First-principles data

Calculations on an O atom (neighbours Ga at 1.90 Å (which has 4 O), Ga at 1.90 Å (4 O), Ga at 2.01 Å (5 O), Zn at 2.22 Å (5 O); 2.72 Å from the defect) at an O vacancy (charge +2; the missing O was bonded to 2 Ga and 1 Zn; nearest metals Zn at 2.4 Å, Ga at 2.5 Å, Ga at 2.8 Å, Ga at 2.9 Å and Zn at 3.3 Å) in amorphous ternary oxide containing gallium and zinc in a mole ratio of 2 to 1 with r²SCAN with a full core hole (remark: such values missed their lab check; a learned potential made the glass) yield a shift of the onset of the O K-edge absorption (relative to the same atom without the defect) of -0.08 eV and a shift of the centroid of the O K-edge absorption (relative to the same atom without the defect) of 0.12 eV.
Calculations on single P atom on free-standing 1L h-BN with a single B vacancy rimmed by 3 substitutional O atoms (landing-site geometry) with r²SCAN+rVV10 yield a distance from the sheet's mid-plane of 3.06 Å, a Bader charge of P of 0.01 e, a magnetic moment in the PAW sphere of P of 1.23 μB, a shortest distance from the guest P to the sheet's O of 3.40 Å, a shortest distance from the guest P to the sheet's B of 3.83 Å and a largest displacement of an atom of the sheet of 0.06 Å.
With RPBE on rescaled r²SCAN geometries, we obtain for the V_N–O complex in NbN [P-6m2] (remark: not checked against measurements) a log10 of the vacancies per host atom needed to trap half of the O (100 °C) of -77.0, a log10 of the vacancies per host atom needed to trap half of the O (400 °C) of -43.0 and a log10 of the vacancies per host atom needed to trap half of the O (800 °C) of -27.2.
Calculations on an O atom (bonded to 4 In; 2.80 Å from the defect) at an O vacancy (charge 0; the missing O was bonded to 4 In; nearest metals In at 1.8 Å, In at 2.0 Å, In at 2.4 Å, In at 2.7 Å and In at 3.9 Å) in amorphous oxide with a metal composition of In:Ga:Zn = 10:1:1 with r²SCAN (remark: not checked against measurements; a learned potential made the glass; with the core hole its sign may differ) yield an initial-state O 1s binding-energy shift (relative to its element's mean in the defect-free film) of 0.06 eV and an initial-state O 1s binding-energy shift (relative to the same atom without the defect) of 0.15 eV.